Computed values

crystal & system & method & shortest Si–Co bond [Å] & distance from Si to its farthest bonded Co neighbor [Å] & shortest Si–Si bond [Å] & longest Si–Si bond length [Å] & d(Si–C_ads) [Å] \\
\hline
adsorbate-free (111) surface of CoSi2 with Si/Co/Si as its top three atomic layers & surface Si atom (bonded to 3 Co and 3 Si, and to C of the adsorbate; 0.1 Å below the adsorbate-free surface's top heavy atom) beside intact adsorbed pyrrole, adsorbate coverage of 0.91 per nm² & r2SCAN+rVV10 & 2.27 & 2.30 & 2.57 & 2.60 & 2.14 \\